Simulation summary

With N12, we obtain for intermetallic La₂IrPd (010) (No. 11) (4.4-Å-thick slab) (remark: doubtful: it includes the strain energy of another functional's geometry) a γ_surf of 0.9 J/m². Calculations on intermetallic Ba₂In₆Sn (11-20) (No. 164) (13.5-Å-thick slab) with PET-OMat-S (machine-learned potential) yield a γ_surf of 0.4 J/m². Calculations on a (110)-oriented surface of PtPd₃P (platinum palladium phosphide) (No. 12) (10.6-Å-thick slab) with rev-vdW-DF2 (remark: doubtful: it includes the strain energy of another functional's geometry) yield a γ_surf of 1.9 J/m². With LDA, we obtain for the (010) surface of Lu2S2Te (Immm) (7.8 Å film) (remark: doubtful: it includes the strain energy of another functional's geometry) a γ_surf of 0.6 J/m². Calculations on ordered In₁.₅Ga₀.₅NAs (010) (No. 8) (9.6-Å-thick slab) with PET-OMAD-S+D3(BJ) (machine-learned potential) yield a γ_surf of 1.0 J/m². Calculations on the (010) surface of Cs2BaCd2O4 (C2/m) (7.9 Å film) with LDA yield a γ_surf of 0.7 J/m². Calculations on Ba₄SbBr₅ (010) (No. 12) (9.8-Å-thick slab) with r²SCAN+SOC (remark: doubtful: it includes the strain energy of another functional's geometry) yield a γ_surf of 0.4 J/m². With r²SCAN, we obtain for intermetallic Pt₅Ag (110) (No. 123) (7.8-Å-thick slab) a γ_surf of 1.9 J/m². With WC, we obtain for a (100)-oriented surface of Ti₄TaN₄ (titanium tantalum nitride) (No. 87) (13.3-Å-thick slab) (remark: doubtful: it includes the strain energy of another functional's geometry) a γ_surf of 2.6 J/m². With HSE06, we obtain for the (100) surface of SrAgZn2In (Imm2) (8.7 Å film) (remark: doubtful: it includes the strain energy of another functional's geometry) a γ_surf of 0.7 J/m². Calculations on a (010)-oriented surface of TaRuSi (tantalum ruthenium silicide) (No. 11) (5.6-Å-thick slab) with r²SCAN yield a γ_surf of 2.9 J/m². With MACE-MPA-0 (machine-learned potential), we obtain for a (100)-oriented surface of MnFeS₃ (manganese iron sulfide) (No. 11) (11.1-Å-thick slab) a γ_surf of 0.3 J/m². Calculations on a (001)-oriented surface of BaPdGe (barium palladium germanide) (No. 198) (13.5-Å-thick slab) with r²SCAN+D3(BJ) yield a γ_surf of 1.1 J/m². Calculations on the (11-20) surface of FeCN2 (P63/mmc) (6.1 Å film) with GGA-PBEsol (remark: not the ground state) yield a γ_surf of 0.5 J/m². With BEEF-vdW, we obtain for intermetallic Ir₂In₅ (001) (No. 15) (3.8-Å-thick slab) (remark: doubtful: it includes the strain energy of another functional's geometry) a γ_surf of 0.7 J/m². Calculations on the (010) surface of Ga2PAs (P21/m) (13.7 Å film) with r²SCAN yield a γ_surf of 0.8 J/m².